HSE06 gives TmAgSn [P63mc] a σa/τ (undoped, 300 K) of 120 ×10¹⁸ per Ω m s, a σa/τ (undoped, 600 K) of 120 ×10¹⁸ per Ω m s, a σa/τ (undoped, 900 K) of 120 ×10¹⁸ per Ω m s, a ratio of c-axis electrical conductivity to relaxation time at room temperature without doping of 47 ×10¹⁸ per Ω m s, a ratio of c-axis electrical conductivity to relaxation time at 600 K without doping of 47 ×10¹⁸ per Ω m s and a ratio of c-axis electrical conductivity to relaxation time at 900 K without doping of 49 ×10¹⁸ per Ω m s.

r²SCAN with spin–orbit coupling predicts that Au7P10I [P-31m, No. 162] (remark: The undoped crystal's own electrons and holes change the coefficient by 10 μV/K or more up to 10¹⁸ per cm³ at 600 K and up to 10¹⁹ at 900 K, and the second set's often at heavier doping and lower temperature too. Those values, of which some even have their sign reversed, hang on the gap, and on giving electrons and holes the same relaxation time. r2SCAN usually makes a gap too narrow. HSE06 gives these bands a gap of 0.83 eV) has an intrinsic electrical conductivity divided by the relaxation time at room temperature of 5.6e-05 ×10¹⁸ per Ω m s, an intrinsic electrical conductivity divided by the relaxation time at 600 K of 0.036 ×10¹⁸ per Ω m s and an intrinsic electrical conductivity divided by the relaxation time at 900 K of 0.38 ×10¹⁸ per Ω m s.